DFT results

Crystal  Symmetry  System  Theory  Remark  Quadrupole coupling eQVzz/h of ⁴⁷Ti [MHz]
rutile TiO2  -  Mo_Ti defect, charge +1, spin 1/2, about Cs symmetry, nucleus: Ti with 6 O at 1.93 to 2.01 Å, 3.61 Å from the atom with the most spin, mean of 2 alike  r2SCAN on HSE06 geometries  not checked against measurements; its structure isn't quite that of the measured centre  -17.8
HfZrO4  Pc, #7  Ti_Hf–H_i complex, polar orthorhombic phase, Hf and Zr in alternate (001) planes, charge 0, spin 1/2, about C1 symmetry, nucleus: Ti with 7 O at 2.08 to 2.36 Å and 1 H at 2.30 Å, part of the defect and with the most spin  DD-PBE0 on HSE06 geometries  not checked against measurements  56.1
4H-SiC  -  P_Si–Ti_Si complex, 4H polytype, charge 0, spin 1/2, on the quasi-cubic site of Si and the quasi-cubic site of Si, about C1 symmetry, nucleus: Ti with 4 C at 2.02 to 2.11 Å, part of the defect and with the most spin  r2SCAN on HSE06 geometries  not checked against measurements  25.0
HfO2  Pca21, #29  Ti_Hf defect, charge -2, spin 1, about C1 symmetry, nucleus: Ti with 7 O at 2.15 to 2.40 Å, part of the defect and with the most spin  DD-PBE0 on HSE06 geometries  not checked against measurements; the electron may be partly the host's own  -25.7
β-Ga2O3  C2/m, #12  Ti_Ga–V_Ga complex, charge +1, spin 1/2, on the Ga site with 4 O at a mean 1.84 Å and the Ga site with 4 O at a mean 1.84 Å, about C2 symmetry, nucleus: Ti with 6 O at 1.86 to 2.05 Å, part of the defect, 3.67 Å from the atom with the most spin  r2SCAN on HSE06 geometries  not checked against measurements; the ground state is unsure; may be spin-contaminated  18.0
tetragonal SrTiO3  -  Mo_Ti defect, charge 0, spin 1, about C4h symmetry, nucleus: Ti with 6 O at 1.93 to 2.00 Å, 3.93 Å from the atom with the most spin, mean of 4 alike  DD-PBE0 on HSE06 geometries  not checked against measurements; some of the distortion may be the host's own  4.76